formula & symmetry & system & functional & remark & formation energy [eV] \\
\hline
ScHf6N8 & Fm-3m & neutral O interstitial, 30-atom cell, from the pure elements & LAK & doubtful: it includes the strain energy of another functional's geometry & 1.01 \\
GaGeSb & P$\bar{3}$m1, #164 & neutral Ge vacancy defect, 24-atom cell, from the pure elements & DFT-r2SCAN & doubtful: it includes the strain energy of another functional's geometry & 2.08 \\
GaIn$_6$As$_6$Sb & P1, #1 & neutral As self-interstitial, 28-atom cell, from the pure elements & DFT-r2SCAN & doubtful & 2.59 \\
SnRu$_2$Zr & P4/mmm, #123 & neutral O interstitial defect, 32-atom cell, from the pure elements & BEEF-vdW & doubtful: it includes the strain energy of another functional's geometry & -0.30 \\